Simulation summary

compound  symmetry  functional  elastic tensor component C$_{33}$ [GPa]  elastic tensor component C$_{44}$ [GPa]  Poisson's ratio ν$_H$ in the Hill approximation  polycrystalline P-wave velocity [km s⁻¹]  v$_t$ (polycrystal) [km s⁻¹]  Debye temperature from elastic constants [K]
Al$_5$Ta$_4$  #139  GGA-PBEsol  251.3  92.10  0.269  5.247  2.950  386.5
AuV$_8$  #139  GGA-PBEsol  300.1  68.84  0.345  5.952  2.897  408.4
Ir$_4$PtV$_5$  #123  GGA-PBEsol  427.1  169.2  0.298  5.634  3.024  422.0
As$_2$Cu$_2$LaSr  #164  GGA-PBEsol  110.9  45.74  0.235  4.704  2.768  330.1